RuV₂Ti₂(001) surface in I4/mmm, no. 139, top layer Ti, then Ru | r²SCAN | workfunction: 3.72 eV
Ga₂SrO₄ in P2₁/c, no. 14, Ga antisite on the Sr site (GaSr), 4e site at (0.46, 0.74, 0.15), most favorable growth conditions for the defect | r2SCAN with HSE06 band edges | formation energy for EF in the middle of the band gap: 1.21 eV
monoclinic ZrO2 in P21/c, C on O's site next to Hf on Zr's site | r²SCAN (remark: C_O–Hf_Zr(+6) may not be converged) | (4+/6+) charge transition level above the VBM: 1.63 eV
CdTe, Te-site vacancy adjacent to Cl at the Te position (VTe–ClTe) | r²SCAN (remark: the host may rearrange around Cl_Te–v_Te(+1)) | metastable (1+/2+) charge transition level above the VBM: 0.00 eV